DFT-r2SCAN predicts that He on an interstitial site at the 90° Lomer dislocation in Si (silicon) (Fd-3m) (Burgers vector 1/2⟨110⟩, line along ⟨110⟩, glide plane (001), core structure: 5/7 ring, one defect per 15.4 Å of line) (remark: this method missed its lab check; the crystal between the cell's cores is strongly sheared) has an Eb to the dislocation (q = 0, Eb > 0 attractive) of 0.70 eV.
DFT-r2SCAN predicts that interstitial Li at the C core of the basal 90° Shockley partial in SiC (P63mc) (4H polytype, Burgers vector 1/3⟨1-100⟩, line along ⟨11-20⟩, glide plane (0001), core structure: glide set, with the double-period reconstruction, one defect per 12.3 Å of line) (remark: this method missed its lab check in Si) has a segregation energy to the dislocation with EF at VBM + 0.48 eV, sign chosen so that positive means attraction of 0.87 eV and a segregation energy to the dislocation with EF at VBM + 2.4 eV, sign chosen so that positive means attraction of 1.50 eV.
HSE06 on r2SCAN geometries predicts that Sn_In at the P core of the 30° Shockley partial dislocation in InP (indium phosphide) (F-43m) (Burgers vector 1/6⟨112⟩, line along ⟨110⟩, glide plane (111), core structure: glide set, with its core atoms paired along the line, one defect per 16.7 Å of line) (remark: the same calculation in r2SCAN missed its lab check in Si; only the best place tried, as it's hardly bound or is repelled; includes the potential of a charged line, which depends on the cell) has an Eb to the dislocation (q = +1, Eb > 0 attractive) of 0.02 eV.
dielectric-dependent r2SCAN hybrid on r2SCAN geometries gives the As vacancy at the As core of the vacancy-type Frank partial dislocation in GaAs (gallium arsenide) (F-43m) (partial with b = 1/3⟨111⟩ bounding a (111) stacking fault, ξ ∥ ⟨110⟩, lowest-energy core of those found, 1 defect per 16.0 Å of line length) (remark: the same calculation in r2SCAN missed its lab check in Si; includes the potential of a charged line, which depends on the cell; may include the metastable core's own relaxation) an Eb to the dislocation (q = +1, Eb > 0 attractive) of 3.01 eV.